When K2CdGeTe4 [I-4] is calculated with HSE06, the mean electron effective mass is 1.94 m_e. When Ga₂ZnCu₃ [P4/mmm, tetragonal] (with the lattice vectors of Ir₃ZnGa₂) is calculated with r2SCAN (remark: without LO-TO splitting), the highest zone-center phonon frequency is 171 cm-1. We ran PET-OMat-S (machine-learned potential) on CuBaGe₃ [I4mm, tetragonal] and found that its formation energy is -0.35 eV/atom. When Ti₂Nb₂CN₃ [P2/m, monoclinic] is calculated with r2SCAN, the volume is 10.3 Å³/atom. When SrPt4Ag [F-43m] is calculated with PET-OMAD-S (machine-learned potential), the volume is 18.0 Å³/atom. When ordered Mg₀.₄Cd₀.₂Hg₀.₂Zn₀.₂S [Cm, monoclinic] is calculated with r2SCAN, the mean distance from Hg to its 4 nearest neighbours is 2.561 Å and the mean distance from Cd to its 4 nearest neighbours is 2.537 Å. When ordered In₀.₈Al₀.₂P₀.₈Sb₀.₂ [Imm2, orthorhombic] (uniaxially strained by +1.5% along [010]) is calculated with PET-OMAD-S (machine-learned potential), the lowest optical phonon at the zone centre (negative if imaginary) is 41.84 cm⁻¹. When HfGe₂ [Fddd, orthorhombic] (with the lattice vectors of TiGe₂) is calculated with HSE06, the calculated band gap is 0.00 eV. In experiments on unstrained HfGe2 (Cmcm), the band gap is 0 eV (a metal, no gap). When Ba5SrB2P2O6 [P-6m2] is calculated with PBEsol, the bulk modulus is 49 GPa. When ScIn5N6 [P3m1] is calculated with PBEsol, the volume is 15.2 Å³/atom. We ran HSE06 on PdSbAs [Pmn21] and found that its bulk modulus is 109 GPa. We ran PBEsol on Ba2Zn2SiPb [P-6m2] (+1.5% shear strain between [1-100] and [11-20]) and found that its density of states within about 0.2 eV of the Fermi level is 0.366 states/eV per atom, its energy relative to the unstrained cell is 0.632 meV/atom and its shear stress is 0.441 GPa.